r2SCAN meta-GGA run on ZrKSe2 [P6_3/mmc] finished: r.m.s. velocity on the Fermi surface = 4.97 10⁵ m/s, ω_p,mid/ω_p,min = 3.7
DFT (PBEsol) run on YSiH [Cmcm] finished: ρ(300 K) = 16.2 μΩ cm
HSE06 with spin-orbit coupling run on enargite-type Cu3PSe4 finished: E_g,dir − E_g (HSE06+SOC) = 0.00 eV, decrease in the HSE06 bandgap on including SOC = 0.05 eV
r2SCAN+rVV10, averaged at 300 K run on K2CN2 [C2/m] finished: average hole effective mass = 3.83 m_0
HSE06 hybrid DFT run on ordered Mg0.5Zn0.5CN2 [C2/m] finished: calculated band gap = 4.13 eV
r2SCAN meta-GGA run on Na2Zn(SeO3)2 [R-3] finished: net magnetic moment μ = 0.00 Bohr magnetons per atom
r2SCAN meta-GGA run on Ag2BaS2 [I4_1/amd] finished: highest hole effective mass in any crystal direction = 3.02 m_0, energy separation between the highest and second-highest valence bands at the VBM k-point = 0.00 eV, minimum energy separation to the next conduction band for states near the CBM = 0.00 eV, minimum energy spacing between the highest and second-highest valence bands near the band edge = 0.00 eV
r2SCAN meta-GGA run on VSiB [Cmcm] finished: E_f = -0.60 eV per atom
r2SCAN+rVV10 run on Th2BaP3 [P-3m1] finished: width of the transparency window above the lowest plasmon = 0.42 eV, hyperbolic bandwidth = 0.00 eV, C* = 1, L* colour parameter = 63, red–green coordinate a* = 1, CIELAB b* = 0.00
r2SCAN meta-GGA run on CuTeCl [Cmcm] finished: calculated band gap = 0.00 eV [measured: CuTeCl (I41/amd): optical gap = 1.4 eV (single crystal, 298 K, spectral reflectance)]
DFT (PBEsol) run on CuLi2Si [F-43m], wavelength: 532, thickness: 10 finished: lowest plasma energy ħω_p over all polarisations = 7.01 eV, second-largest principal plasma energy ħω_p as a fraction of the largest = 1, width of the transparency window above the lowest plasmon = 0.52 eV, reflectance at 532 nm = 6 %, plasmonic FOM (−Re ε/Im ε) at 532 nm = 0.00, L* colour parameter = 71
r2SCAN meta-GGA run on HfMgCs2O4 [I-4] finished: net magnetic moment μ = 0.00 Bohr magnetons per atom